orthorhombic CsSc2F7 (#65) by HSE06+BSE → electron–hole binding energy of the lowest direct excitonic state 2.113 eV, EX (lowest bright state) 6.266 eV, refractive index n at 589 nm with electron-hole interaction 1.659
rhombohedral Ba3Cd3SbAs2H3 (#146), on the lattice of Ba3Mg3SbAs2H3 by HSEsol → theoretical smallest valence-to-conduction band gap at the same k-point 1.855 eV